| formula | space group | system | experimental value | method | remark | computed smallest direct gap [eV] |
|---|---|---|---|---|---|---|
| α-manganese(II) telluride | P6₃/mmc | - | smallest direct gap 1.3 eV (NiAs type, approximate) | PBEsol | doubtful: the gap is so narrow that the bands may be crossed or inverted | 0.444 |
| rock salt lithium bromide | Fm3̄m | - | band gap 7.9 eV | HSE06 | - | 6.352 |
| NaMgAs | P4/nmm | - | - | PBEsol | - | 1.004 |
| hafnium germanate (HfGeO₄) | Cmmm | -3% equibiaxial strain in (001) | - | HSE06@PBE | - | 3.685 |